When a C atom (bonded to 3 H and In; one of 2 alike) of gaseous (3-dimethylaminopropyl)dimethylindium (InMe2(dmp)) (gas phase, single molecule) is calculated with HSE06 ΔSCF on r2SCAN+rVV10 geometries (remark: its lab check passed, but lacked some of these elements), the core-level C 1s binding energy (from the vacuum level, calibrated to one measured line) is 288.76 eV and the core-level C 1s binding-energy shift (relative to C bonded to 4 H in gaseous CH4) is -2.08 eV.
We ran a mean-field microkinetic model on optB88-vdW//rev-vdW-DF2 (worse than guessing on published processes) on the thermal ALD cycle Rh(CH$_2$CHCH$_2$)$_3$ → purge → AlI$_3$ → purge → H$_2$ → purge for RhAl on the Al/Rh-terminated (110) surface of RhAl (doses: 10 Pa for 2 s then 100 Pa for 10 s then 100 Pa for 10 s, with 5 s purges) (remark: this model missed its lab check; the model has no sink for the precursor's carbon, so any that stays limits growth; no sign that the precursor is stable) and found that its highest temperature of the ALD window (scanned from 50 to 400 °C) is 400 °C.
We ran harmonic transition-state theory on rev-vdW-DF2 on the bond scission of adsorbed Al(CH$_3$)I$_2$ that gives Al(CH$_3$)I* and I* on copper (111) (remark: this method missed its lab check on barriers; a bond is so stretched that an adsorbate may be little more than its pieces) and found that its log10 of the backward rate constant in s⁻¹ (300 °C, per site at unit coverages) is 11.9.
When an ordered alloy with B on 1 of 8 Si sites in silicon (Si) (Fd-3m, cubic) (neutral Si$_7$B supercell, space group P-43m, (111)[11-2] shear, all other stress components relaxed) is calculated with RPBE (remark: not checked against measurements; earlier instabilities weren't tested), the ideal shear strength (first peak of the true stress) is 8.26 GPa, the engineering shear strain at the peak stress is 31.5 % and the change in the ideal shear strength from the pure host's is 5.8 %.
When the gas-phase electron–SiH$_2$ClBr collision process yielding the SiH$_2$Br⁺ fragment ion, a neutral Cl atom and 2 free electrons is calculated with PBE0-D3(BJ)//ωB97X-D3(BJ) (remark: not checked against measurements), the thermochemical threshold energy at 0 K is 12.44 eV.
We ran r2SCAN on a free-standing 0.43 nm diameter [2-1-10] nanowire of tungsten carbide (WC) (P-6m2, hexagonal) (4 atoms per unit cell, composition W$_2$C$_2$) (remark: this method missed its lab check on elements' work functions; partly reconstructed from the ideal cut) and found that its work function is 4.47 eV.
We ran PBEsol (partly with r2SCAN force constants) + T-matrix and Boltzmann transport on S at the As position in gallium arsenide (GaAs) (N$_{defect}$ = 1e20 cm^-3, charge state +1, free-carrier scattering omitted) (remark: the same calculation in r2SCAN missed its lab check on dopants that give free carriers; the defect's scattering is probably a little low) and found that its lattice thermal conductivity at 300 K (with only the defect's force-constant change) is 32.7 W/(m K).
We ran TASK on O vacancy with 2 added H atoms near the amorphous HfO$_2$/amorphous InGa$_3$Zn$_2$O$_8$ interface (z = 0.1 Å into amorphous HfO$_2$, with z = 0 at interface 2) (remark: one site in one model; a metastable level in HSE06; the glass itself may hold the carrier; the passivant doesn't stay bonded at the defect; includes a wider rearrangement of the stack; the same calculation in HSE06 missed its lab check) and found that its transition level above valence band of amorphous InGa3Zn2O8 (+3/+2) is 0.58 eV.